Simulation summary

## monoclinic Bi4 Cl4 S2 Se1 Te1 [Cm]
r2SCAN+D3(BJ) results
hole mass (harmonic mean over directions): 1.284 m_e

## tetragonal O4 Te1 Tl2 [I4/mmm]
DFT (LDA) results
hole mass (harmonic mean over directions): 0.757 m_e

## thortveitite-type indium disilicate, -0.8% [001] uniaxial strain
DFT-r2SCAN results
remark: doubtful
hole mass (harmonic mean over directions): 2.245 m_e

## monoclinic C2H6Hg [P21/c], constrained to the C2H6Zn lattice
HSE06+D3 results
remark: doubtful
hole mass (harmonic mean over directions): 1.335 m_e

## Al7NP6 [I-4m2]
DFT-PBEsol results
hole mass (harmonic mean over directions): 0.371 m_e

## orthorhombic Ba1 O6 Pb1 Sn2 [Pmm2]
DFT-PBEsol results
remark: doubtful
hole mass (harmonic mean over directions): 1.357 m_e

## monoclinic C10H8N2 [P21/c]
r2SCAN+D3(BJ) results
remark: doubtful
hole mass (harmonic mean over directions): 4.016 m_e

## rhombohedral Cd2 Pb3 Se5 [R-3m], -1% [11-20] uniaxial strain
DFT-PBEsol results
remark: doubtful: the gap is so narrow that the bands may be inverted
hole mass (harmonic mean over directions): 0.230 m_e

## C3H9ClGe [P21/m], at 4 GPa
DFT (LDA) results
hole mass (harmonic mean over directions): 1.365 m_e

## monoclinic Hg1 Mg4 S2 Te3 [Cm], constrained to the Cd4HgS2Te3 lattice
WC results
hole mass (harmonic mean over directions): 0.625 m_e

## Ba2Bi2O7 [C2/m]
DFT-r2SCAN results
remark: doubtful
hole mass (harmonic mean over directions): 2.393 m_e

## rhombohedral Hg1 Na4 P2 [R-3m], +0.75% [0001] uniaxial strain
PBEsol+D3(BJ) results
hole mass (harmonic mean over directions): 0.732 m_e